{"formula": "gas-phase dissociative electron attachment e⁻ + La(NH2)(OEt)2 → La(OEt)2 + NH2⁻", "xc": "CCSD(T)//ωB97X-D3(BJ)", "remark": "not checked against measurements", "thermodynamic threshold (T = 0 K) [eV]": 3.09}
{"formula": "gas-phase dissociative electron attachment e⁻ + NbCl5(SMe2) → NbCl4(SMe2)⁻ + Cl", "xc": "r2SCAN-D4//ωB97X-D3(BJ)", "remark": "not checked against measurements", "thermodynamic threshold (T = 0 K) [eV]": 0.88}
{"formula": "the gas-phase dissociative electron attachment e⁻ + SnCl2(OiPr) → SnCl(OiPr)⁻ + Cl", "xc": "CCSD(T)//ωB97X-D3(BJ)", "remark": "not checked against measurements", "thermodynamic threshold (T = 0 K) [eV]": 0.63}
{"formula": "the gas-phase dissociative ionization e⁻ + Pd(OH)(dmap) → Pd(OH) + dmap⁺ (rearranged) + 2 e⁻", "case": "dmap: 1-dimethylamino-2-propoxo", "xc": "B2GP-PLYP-D3(BJ)//ωB97X-D3(BJ)", "remark": "not checked against measurements", "thermodynamic threshold (T = 0 K) [eV]": 7.53}
{"formula": "the gas-phase dissociative electron attachment e⁻ + WF5(OH) → WF5 + OH⁻", "xc": "CCSD(T)//ωB97X-D3(BJ)", "remark": "not checked against measurements", "thermodynamic threshold (T = 0 K) [eV]": 2.34}
{"formula": "the gas-phase dissociative electron attachment e⁻ + SiMe3(tBu) → SiMe2(tBu) + CH3⁻", "xc": "CCSD(T)//ωB97X-D3(BJ)", "remark": "not checked against measurements", "thermodynamic threshold (T = 0 K) [eV]": 3.88}
{"formula": "the gas-phase ion-pair formation e⁻ + BCl2(NC4H8) → BCl(NC4H8)⁺ + Cl⁻ + e⁻", "case": "ligand: pyrrolidino", "xc": "CCSD(T)//ωB97X-D3(BJ)", "remark": "not checked against measurements", "thermodynamic threshold (T = 0 K) [eV]": 7.90}
{"formula": "gas-phase dissociative electron attachment e⁻ + Co(NH2)(iPr-amd) → Co(NH2) + iPr-amd⁻", "case": "iPr-amd: N,N'-diisopropylacetamidinato", "xc": "B2GP-PLYP-D3(BJ)//ωB97X-D3(BJ)", "remark": "not checked against measurements", "thermodynamic threshold (T = 0 K) [eV]": 2.39}
{"formula": "the gas-phase dissociative ionization e⁻ + Pt(OH)(Me-amd) → Pt(Me-amd)⁺ + OH + 2 e⁻", "case": "Me-amd: N,N'-dimethylacetamidinato", "xc": "B2GP-PLYP-D3(BJ)//ωB97X-D3(BJ)", "remark": "not checked against measurements", "thermodynamic threshold (T = 0 K) [eV]": 10.35}
{"formula": "the gas-phase dissociative ionization e⁻ + SbH2(OSiMe3) → SbH2 + OSiMe3⁺ (rearranged) + 2 e⁻", "xc": "B2GP-PLYP-D3(BJ)//ωB97X-D3(BJ)", "remark": "not checked against measurements", "thermodynamic threshold (T = 0 K) [eV]": 9.40}
{"formula": "gas-phase dissociative ionization e⁻ + SiCl2(NEt2) → SiCl2 + NEt2⁺ (rearranged) + 2 e⁻", "xc": "CCSD(T)//ωB97X-D3(BJ)", "remark": "not checked against measurements", "thermodynamic threshold (T = 0 K) [eV]": 7.40}
{"formula": "gas-phase dissociative ionization e⁻ + Htriaz → triaz + H⁺ + 2 e⁻", "case": "parent molecule: 1,3-diisopropyltriazene, triaz: the neutral radical of the 1,3-diisopropyltriazenido ligand", "xc": "CCSD(T)//ωB97X-D3(BJ)", "thermodynamic threshold (T = 0 K) [eV]": 17.50}
{"formula": "gas-phase ion-pair formation e⁻ + TeMe(NEt2) → Te(NEt2)⁺ + CH3⁻ + e⁻", "xc": "r2SCAN-D4//ωB97X-D3(BJ)", "remark": "not checked against measurements; a ground state's spin is unsure", "thermodynamic threshold (T = 0 K) [eV]": 9.14}
{"formula": "gas-phase dissociative electron attachment e⁻ + CuCp(OH2) → Cu(OH2)⁻ (as loosely held pieces) + Cp", "xc": "CCSD(T)//ωB97X-D3(BJ)", "remark": "not checked against measurements", "thermodynamic threshold (T = 0 K) [eV]": 1.94}
{"formula": "gas-phase dissociative ionization e⁻ + YCl3(NMe3) → YCl2(NMe3) + Cl⁺ + 2 e⁻", "xc": "ωB97M-V//ωB97X-D3(BJ)", "remark": "not checked against measurements", "thermodynamic threshold (T = 0 K) [eV]": 18.81}
{"formula": "gas-phase dissociative ionization e⁻ + HfF2(NMe2)2 → HfF2(NMe2) + NMe2⁺ (rearranged) + 2 e⁻", "xc": "ωB97M-V//ωB97X-D3(BJ)", "remark": "not checked against measurements", "thermodynamic threshold (T = 0 K) [eV]": 9.80}
{"formula": "gas-phase dissociative ionization e⁻ + Te(NH2)(NHtBu) → Te(NHtBu) + NH2⁺ + 2 e⁻", "xc": "PBE0-D3(BJ)//ωB97X-D3(BJ)", "remark": "not checked against measurements", "thermodynamic threshold (T = 0 K) [eV]": 13.27}
{"formula": "the gas-phase dissociative ionization e⁻ + VH(OEt)3 → VH(OEt)2 + OEt⁺ (rearranged) + 2 e⁻", "xc": "B2GP-PLYP-D3(BJ)//ωB97X-D3(BJ)", "remark": "not checked against measurements", "thermodynamic threshold (T = 0 K) [eV]": 9.81}
{"formula": "gas-phase dissociative electron attachment e⁻ + Mg(EtCp)(NH2) → Mg(EtCp)⁻ + NH2", "xc": "B2GP-PLYP-D3(BJ)//ωB97X-D3(BJ)", "remark": "not checked against measurements", "thermodynamic threshold (T = 0 K) [eV]": 2.56}
{"formula": "the gas-phase dissociative ionization e⁻ + Zr(OMe)4(NHMe2) → Zr(OMe)3(NHMe2) + OCH3⁺ (rearranged) + 2 e⁻", "xc": "r2SCAN-D4//ωB97X-D3(BJ)", "remark": "not checked against measurements", "thermodynamic threshold (T = 0 K) [eV]": 12.03}
{"formula": "gas-phase dissociative electron attachment e⁻ + VCpF → VF⁻ + Cp", "xc": "B2GP-PLYP-D3(BJ)//ωB97X-D3(BJ)", "remark": "not checked against measurements", "thermodynamic threshold (T = 0 K) [eV]": 3.76}
{"formula": "gas-phase dissociative ionization e⁻ + WCl5(NHtBu) → WCl5 + NHtBu⁺ (rearranged) + 2 e⁻", "xc": "ωB97M-V//ωB97X-D3(BJ)", "remark": "not checked against measurements", "thermodynamic threshold (T = 0 K) [eV]": 6.91}
{"formula": "gas-phase dissociative electron attachment e⁻ + AsMe2(NEt2) → AsMe2 + NEt2⁻", "xc": "PBE0-D3(BJ)//ωB97X-D3(BJ)", "remark": "not checked against measurements", "thermodynamic threshold (T = 0 K) [eV]": 1.67}
{"formula": "gas-phase ion-pair formation e⁻ + SeMe(OtBu) → Se(OtBu)⁻ + CH3⁺ + e⁻", "xc": "r2SCAN-D4//ωB97X-D3(BJ)", "remark": "not checked against measurements", "thermodynamic threshold (T = 0 K) [eV]": 10.75}
{"formula": "gas-phase EI fragmentation e⁻ + GeF{N(SiMe3)2} → GeF⁺ + •N(SiMe3)2 + 2 e⁻", "case": "hmds: bis(trimethylsilyl)amido", "xc": "ωB97M-V//ωB97X-D3(BJ)", "remark": "not checked against measurements", "thermodynamic threshold (T = 0 K) [eV]": 11.46}
{"formula": "the gas-phase dissociative ionization e⁻ + BMe2(OtBu) → BMe2⁺ + OtBu + 2 e⁻", "xc": "CCSD(T)//ωB97X-D3(BJ)", "remark": "not checked against measurements", "thermodynamic threshold (T = 0 K) [eV]": 11.93}
{"formula": "the gas-phase dissociative ionization e⁻ + AlCl2(OSiMe3) → AlCl(OSiMe3) + Cl⁺ + 2 e⁻", "xc": "CCSD(T)//ωB97X-D3(BJ)", "remark": "not checked against measurements", "thermodynamic threshold (T = 0 K) [eV]": 17.95}
{"formula": "gas-phase dissociative ionization e⁻ + La(iPrCp) → La⁺ + iPrCp + 2 e⁻", "xc": "CCSD(T)//ωB97X-D3(BJ)", "remark": "not checked against measurements; a ground state's spin is unsure; an atom's spin-orbit lowering may be too small", "thermodynamic threshold (T = 0 K) [eV]": 9.74}
{"formula": "the gas-phase dissociative electron attachment e⁻ + YCl3(thf) → YCl2(thf) + Cl⁻", "case": "thf: tetrahydrofuran", "xc": "r2SCAN-D4//ωB97X-D3(BJ)", "remark": "not checked against measurements", "thermodynamic threshold (T = 0 K) [eV]": 2.06}
{"formula": "the gas-phase dissociative ionization e⁻ + Co(vtms)(CO)2(NO) → Co(CO)2(NO) + SiMe3(vinyl)⁺ + 2 e⁻", "case": "vtms: vinyltrimethylsilane", "xc": "ωB97M-V//ωB97X-D3(BJ)", "remark": "not checked against measurements; spin-contaminated", "thermodynamic threshold (T = 0 K) [eV]": 10.13}
{"formula": "gas-phase ion-pair formation e⁻ + InMe2Ph → InMePh⁺ + CH3⁻ + e⁻", "xc": "CCSD(T)//ωB97X-D3(BJ)", "remark": "not checked against measurements", "thermodynamic threshold (T = 0 K) [eV]": 8.51}
{"formula": "the gas-phase dissociative ionization e⁻ + AuMe(PF3) → AuMe + PF3⁺ + 2 e⁻", "xc": "CCSD(T)//ωB97X-D3(BJ)", "remark": "not checked against measurements", "thermodynamic threshold (T = 0 K) [eV]": 12.76}